formula	space group	theory	result
ScAg3Au12	P4/mmm, No. 123	r2SCAN meta-GGA	absorption cross section per unit volume of a small sphere in water from 400 to 700 nm 28 μm²/μm³; absorption cross section per unit volume of a small sphere in water from 700 to 1350 nm 2.3 μm²/μm³
Mn9Fe4O24	Cm, No. 8	HSE06 hybrid DFT	calculated energy gap 2.37 eV
Fr2AsCl5	I4mm, No. 107	r2SCAN+rVV10	mean atoms-in-molecules (AIM) charge on Fr 0.89 e; mean atoms-in-molecules (AIM) charge on As 1.33 e; mean atoms-in-molecules (AIM) charge on Cl -0.62 e
La3BiS6	Cmc21, No. 36	r2SCAN+rVV10	average Bader volume per La atom 21.3 Å3; average Bader volume per Bi atom 25.8 Å3; average Bader volume per S atom 30.5 Å3
Zr3CuAl3Ge2	P-62m, No. 189	r2SCAN meta-GGA	g(E_F) 0.17 per eV per atom
ordered Ca4As2.5P0.5	I-4, No. 82	r2SCAN+rVV10	plasma energy 1.95 eV; √⟨v_F²⟩ 2.12 ×10⁵ m/s; ρλ 31.5 ×10⁻¹⁶ Ω m²; minimum plasma energy ħω_p 1.92 eV; max. plasma freq. 1.96 eV; ρλ product along the best axis 30.8 ×10⁻¹⁶ Ω m²
Y8ZnSe4S3	R-3m	r2SCAN meta-GGA	sulfur 3p band centre (filled states only, Fermi level at zero) -5.41 eV
GdCoC2	Amm2	r2SCAN meta-GGA	absorptive part of the interband relative permittivity at 0.5 eV 9.1; absorptive part of the interband relative permittivity at 0.75 eV 15; absorptive part of the interband relative permittivity at 1 eV 16; absorptive part of the interband relative permittivity at 1.25 eV 17; absorptive part of the interband relative permittivity at 1.5 eV 17; absorptive part of the interband relative permittivity at 2 eV 12
CaCu2O4	Pmna, No. 53	r2SCAN meta-GGA	bandgap pressure coefficient α_P -2.6 meV/GPa; calculated change in band gap per unit volumetric strain 0.21 eV; calculated a_V (lowest direct gap) -0.01 eV; bulk modulus under hydrostatic loading 82.1 GPa
TlPbO2Br	P21/m, No. 11	r2SCAN+rVV10	average Bader volume per Tl atom 18.3 Å3; average Bader volume per Pb atom 25.5 Å3; average Bader volume per Br atom 33.8 Å3; average Bader volume per O atom 13.9 Å3
NaScV2O7	C2	HSE06 hybrid DFT	calculated minimum direct band gap 4.75 eV; calculated band gap with SOC 4.70 eV
C32H28Br2CuN4	P-1	r2SCAN+rVV10	effective mass of holes at an angle of 2° to [110] 31 mₑ
RuPS	P21/c, No. 14	r2SCAN meta-GGA	stiffness coefficient c11 373 GPa; stiffness coefficient c12 78.0 GPa; stiffness coefficient c13 84.2 GPa; stiffness coefficient c22 443 GPa; stiffness coefficient c23 70.9 GPa; stiffness coefficient c33 385 GPa
Sc4Mo2Al3C3	C2/c, No. 15	r2SCAN meta-GGA	product of resistivity and electron mean free path along the least favourable axis 71.5 ×10⁻¹⁶ Ω m²
Na6OsO6	R-3, No. 148	r2SCAN meta-GGA	stiffness coefficient c11 117 GPa; stiffness coefficient c12 29.8 GPa; stiffness coefficient c13 34.8 GPa; stiffness coefficient c33 50.3 GPa; stiffness coefficient c44 46.5 GPa; stiffness coefficient c14 9.2 GPa
Rb4NaNp3O12	I4/mmm, No. 139	r2SCAN+U	rubidium electric field gradient (V_zz) 2.13 ×10²¹ V/m²; η_Q(Rb) 0.00; magnitude of C_Q(Rb) 6.89 MHz; highest-frequency Rb NQR line 3.44 MHz; sodium electric field gradient (V_zz) 0.081 ×10²¹ V/m²; η_Q(Na) 0.00